Computed values

Within transition-state theory on optB88-vdW//r²SCAN+rVV10, the reaction C2H5S2* → C2H4S + S* + H* at a full inhibitor layer of 1,2-ethanedithiol (bound by ethanedithiol → C2H5S2* + ½ H2; 3.4 per nm²) on bare TiN(100) (1.78 nm² cell) (remark: r2SCAN+rVV10 missed its lab check on layers' densities and losses; with estimated vibrations) is found to have a log10 of the forward rate constant in s⁻¹ at 250 °C of -6.9.